Simulation summary

With LAK on r²SCAN geometries, we obtain for a Ga atom (bonded to 5 O; 3.22 Å from the defect) at an O vacancy (charge +2; the missing O was bonded to 3 Ga; nearest metals Ga at 1.7 Å, Ga at 2.4 Å, Ga at 2.7 Å, Ga at 2.9 Å and Ga at 3.2 Å) in amorphous oxide of Ga and Zn in the atomic ratio 5:1 (remark: such values missed their lab check; a learned potential made the glass) a quadrupole coupling C_Q of ⁷¹Ga of 15.4 MHz.
With r²SCAN with semicore states, we obtain for a Ga atom (bonded to 5 O at 1.82 to 2.00 Å) in amorphous In-Ga oxide (In:Ga = 1:2) (defect-free, quenched sample 5) (remark: such values missed their lab check; a learned potential made the glass) a quadrupole coupling C_Q of ⁷¹Ga of -8.6 MHz.